First-principles data

Calculations on a (100) slab of Sc$_5$SiSe$_4$ (thickness ≈ 9 Å, indexed as {310} in the underlying cubic cell, S substituted for the outermost Se) with DFT-r2SCAN yield a near-Fermi-level density of states (DOS, window half-width ≈ 0.2 eV) of 0.509 states/eV per atom.